DFT results

With HSE06 on r2SCAN geometries, we obtain for an In atom (neighbours O at 2.14, 2.16, 2.24, 2.27, 2.32 and 2.35 Å; nearest metal Zn at 3.15 Å; 3.85 Å from the defect) at an O vacancy (charge +1; the missing O was bonded to 1 In and 3 Ga; nearest metals Ga at 2.0 Å, Ga at 2.3 Å, Ga at 2.4 Å, In at 2.5 Å and Ga at 3.7 Å) in amorphous InGaZnO4 (remark: not checked against measurements; a learned potential made the glass; it may ionize in a larger cell; this method's Ga and In couplings were 30 to 70% too small in two measured radicals; the isotropic part lacks core polarization; this form is never the stable one in HSE06) an isotropic ¹¹⁵In hyperfine coupling of 86.1 MHz, a principal ¹¹⁵In hyperfine value (smallest in size) of 85.5 MHz, a principal ¹¹⁵In hyperfine value (middle in size) of 86.0 MHz and a principal ¹¹⁵In hyperfine value (largest in size) of 87.0 MHz.